Simulation summary

We ran DFT (r2SCAN) on Al3Ga3S6TeSe2 (Cm) (remark: doubtful) and found that its average electron effective mass is 0.38 m0.
When NiCo<sub>6</sub>Ag (P4/mmm, tetragonal) is calculated with DFT-LDA, the magnetic moment is 1.26 μB per atom.
When Cd<sub>3</sub>PtAu<sub>2</sub> (P4/mmm, tetragonal) is calculated with OFR2, the ΔE<sub>f</sub> is -0.23 eV per atom.
When Co<sub>2</sub>Ag<sub>3</sub> (R-3m, rhombohedral) is calculated with DFT (r2SCAN), the V/N is 15.0 Å3/atom.
We ran CHGNet 0.3.0 (machine-learned potential) on K<sub>2</sub>NiPbO<sub>4</sub> (P2/m, monoclinic) and found that its V/N is 14.7 Å3/atom.
When Tl2MgH4 (I4/mmm) is calculated with DFT (PBEsol) (remark: doubtful: the cell is unstable against strain in DFT), the C<sub>11</sub> is 49.49 GPa, the C<sub>12</sub> is 18.30 GPa, the C<sub>13</sub> is 12.85 GPa, the C<sub>33</sub> is 50.92 GPa and the C<sub>44</sub> is -18.91 GPa.
When PbTaNO2 (Imma) is calculated with SevenNet-0 (machine-learned potential), the B<sub>0</sub> is 185 GPa.
We ran hybrid DFT (HSE06) on kesterite-type Cu<sub>2</sub>ZnGeTe<sub>4</sub> (at a pressure of 1.5 GPa) and found that its calculated lowest direct bandgap is 0.802 eV.
We ran PET-OMat-S (machine-learned potential) on Fe5Si (P4/mmm) and found that its B<sub>0</sub> is 137 GPa.
When SnReS<sub>4</sub> (Pmma, orthorhombic) is calculated with DFT (r2SCAN) (remark: doubtful: the cells may differ in a second way, such as a distortion that only some of them made, so their differences needn't come from the stated change), the electronic DOS in a window of about ±0.4 eV centered on the Fermi energy is 0.352 states/eV per atom.
When Ba2TcSe4 (I4/mmm) is calculated with DFT (r2SCAN), the ΔE<sub>f</sub> is -1.36 eV per atom.
We ran DFT (PBEsol) on MnFe<sub>2</sub>Pt<sub>2</sub>Pd<sub>5</sub> (P4mm, tetragonal) (biaxially strained by -1.6% in the (001) plane) and found that its a is 2.692 Å, its c-axis length is 19.11 Å, its mass per unit volume is 13.05 g/cm³, its mean nearest-neighbour (NN) spacing is 2.637 Å, its shortest center-to-vertex distance in the Fe coordination polyhedron is 2.607 Å and its longest Fe bond length in the first coordination shell is 2.692 Å.